Formula; Space group; Functional; Remark; Energy relative to the Pmmm structure [meV/atom]
CsPbI2Br perovskite; P4/mmm; DFT-PBE; doubtful: it includes the strain energy of another functional's geometry; -19.46